Simulation summary

* Bi2Se2Te (#160), two-dimensional crystal, 2-layer slab: PBEsol+D3(BJ) (remark: doubtful) electron affinity 4.61 eV
* SrY3Zn4 (#123), point defect Sr_Y (q = 0) (site 1 of 3), 32-atom cell, μ_i = μ_i(pure element): r²SCAN+SOC (remark: doubtful: it includes the strain energy of another functional's geometry) formation energy 0.62 eV
* La2AsBi (#12): DFT (PBEsol) lattice constant a 6.344 Å, lattice constant b 6.338 Å, lattice constant c 6.352 Å, density 7.304 g/cm³, mean distance to the nearest neighbour 3.169 Å, mean distance from Bi to its 6 nearest neighbours 3.172 Å
* BaNiSi (#64), (001) surface, 7.5 Å thick film: r2SCAN meta-GGA work function 3.93 eV
* Zr2TiN2 (#12), (010) surface, 9.2 Å thick film: r2SCAN meta-GGA density of states within about 0.2 eV of the Fermi level 0.455 states/eV per atom
* CsZnAs (P-6m2), (11-20) surface, 6.3 Å film: DFT (PBEsol) surface energy 0.37 J/m²
* Hf2AgCu (P4mm): r²SCAN+SOC (remark: doubtful: it includes the strain energy of another functional's geometry) formation energy -0.12 eV per atom
* Pb5S4Se (#87): r2SCAN meta-GGA volume 27.2 Å³ per atom
* MgYNi4 (#216): PBEsol+DMFT largest lasting moment of a d shell in the paramagnet 0.110 μB, largest instantaneous moment of a d shell 0.994 μB
* BaAu2Ga2 (P4/nmm), neutral Ba vacancy, 40-atom cell, from the pure elements: OFR2 (remark: doubtful: it includes the strain energy of another functional's geometry) formation energy 3.47 eV
* Rb4KH5 (#166), (11-20) surface, 6.2 Å thick film: r2SCAN meta-GGA ionization potential 3.33 eV
* Mg2Pt3Pd8 (#2), (010) surface, 17.7 Å thick film: DFT (PBEsol) density of states within about 0.2 eV of the Fermi level 1.268 states/eV per atom
* Sc8P3Te3S (#166): r2SCAN meta-GGA density of states within about 0.4 eV of the Fermi level 0.495 states/eV per atom
* Cs4RuO4 (#87), (001) surface, 8.8 Å thick film: PET-OMat-S (machine-learned potential) (remark: not the ground state) surface energy 0.17 J/m²
* Hf2TiInN (#123), point defect V_Ti (q = 0), 30-atom cell, μ_i = μ_i(pure element): TM formation energy 2.02 eV
* cadmium(II) sulfide (#59), (010) surface, 6.4 Å thick film: DFT (PBEsol) ionization potential 5.93 eV [lab value: CdS (P63mc): ionisation energy = 7.21 eV]
* In3AlP3As (#160), point defect P_As (q = 0) (next to 3 Al and 1 In), 48-atom simulation cell: r2SCAN meta-GGA mean outward shift of the defect site's first shell of neighbours -0.060 Å, largest shift of a host atom 0.063 Å
* Zr5Si3N (P63/mcm), Nb substituting for Zr (8-fold site), 1 in 20: vdW-DF3-opt1 (remark: doubtful: it includes the strain energy of another functional's geometry) substitution energy 0.01 eV
* Co2AlSi2 (#164), point defect As_Co, on 1 of 12 sublattice sites: r2SCAN meta-GGA substitution energy 3.85 eV
* CaIr2RhAl4 (#166), (10-10) surface, 3.6 Å thick film: PBEsol+DMFT largest lasting moment of a d shell in the paramagnet 0.063 μB, largest instantaneous moment of a d shell 1.081 μB, mass enhancement of the quasiparticles 1.018
* NaGaTe2 (C2/m): HSE06 hybrid DFT density of states within about 0.4 eV of the Fermi level 0.211 states/eV per atom
* HfTiCu2Ge4 (#99), point defect V_Hf (q = 0), 32-atom cell, μ_i = μ_i(pure element): DFT (PBEsol) formation energy 3.45 eV
* LaGa3 (#194), point defect V_La (q = 0), Ga-rich environment, 24 atoms per supercell: PET-MAD-S 1.6 (machine-learned potential) formation energy 1.40 eV
* ScGe (P21/m): DFT-LDA computed band gap 0.00 eV
* SnGeO3 (R-3), sheet, 1 layer: vdW-DF ionization potential 5.58 eV
* YScInN3 (#129), (100) surface, 9.9 Å thick film: DFT (PBEsol) electron affinity 3.43 eV
* AuPS2, neutral P vacancy in a sheet, 32-atom cell: r2SCAN meta-GGA net spin moment of the cell 1 μB, largest spin moment on one atom 0.215 μB
* Ag9Cu (#83), (101) surface, 10.1 Å thick film: HSE06 hybrid DFT (remark: doubtful: the cell, or its vacuum, may be too small for this result) work function 3.94 eV
* Hf3Si2 (#127), point defect V_Hf (q = 0) (6-fold site), 30-atom simulation cell: optB88-vdW density of states within about 0.4 eV of the Fermi level 0.644 states/eV per atom
* TaW2SnS8, point defect P_S (next to 3 W) in a sheet, on 1 of 32 sublattice sites: WC density of states within about 0.4 eV of the Fermi level 0.327 states/eV per atom
* RhSbS (P213), (001) surface, 9.0 Å film: r2SCAN meta-GGA ionization potential 5.00 eV
* tetragonal yttrium disilicide, point defect Sc_Y, on 1 of 10 sublattice sites: N12 substitution energy 0.63 eV